Calculated properties

crystal; case; theory; minimum Co–Al separation [angstrom]; change in grain boundary normal expansion with respect to the clean boundary [angstrom]
Co substituting for Sc at the Σ3 (112)[1-10] symmetric tilt grain boundary in L12 Al3Sc; 1.22 solute atoms per nm²; DFT-r2SCAN; 2.42; -0.17